When the elementary step CH3CH2CC* → CH3CHCC* + H* at the Co/Si-terminated (110) surface of CoSi2 is calculated with optB88-vdW//rev-vdW-DF2 (remark: the same calculation in rev-vdW-DF2 missed its lab check), the activation barrier from the adsorbed reactant is 0.90 eV. We ran rev-vdW-DF2 on SiH2Cl2* → SiHCl2* + H* on Si-terminated HfSi(210) (b < c < a) (remark: this method missed its lab check; it probably has a faster way to split) and found that its activation barrier from the adsorbed reactant is 0.20 eV and its energy of the transition state relative to the gas-phase reactant is -1.54 eV. We ran optB88-vdW//rev-vdW-DF2 on Mo(NH)F4* → Mo(HF)NF3* on the Mo/N-terminated β-Mo2N(001) surface (remark: the same calculation in rev-vdW-DF2 missed its lab check) and found that its activation barrier from the adsorbed reactant is 1.22 eV. We ran optB88-vdW//rev-vdW-DF2 on dissociation of adsorbed Ru(CH2CHCCH2) into Ru* and CH2CHCCH2* on Ru(10-15) (remark: the same calculation in rev-vdW-DF2 missed its lab check) and found that its activation barrier from the adsorbed reactant is 0.93 eV.